Calculated properties

Calculations on tetragonal Ca₅Pd₄Au (No. 123) with PET-OMAD-S (machine-learned potential) yield a shear modulus (Hill average) of 22.12 GPa, a Young's modulus (Hill average) of 58.95 GPa, an elastic constant C11 of 78.10 GPa, an elastic constant C12 of 50.08 GPa, an elastic constant C13 of 47.94 GPa and an elastic constant C33 of 80.24 GPa.
Calculations on tellurium on the magnesium site (12-fold site) in monoclinic MgB₇ (No. 12) (1 in 8) with rMS-RPBEl (remark: doubtful: it includes the strain energy of another functional's geometry) yield a substitution energy of 7.57 eV.